First-principles data

Calculations on BeLiNaGeSe4 (I-4) (ε_[001] = +1%, uniaxial) with GGA-PBEsol yield a conduction-band effective mass of 0.65 m_e.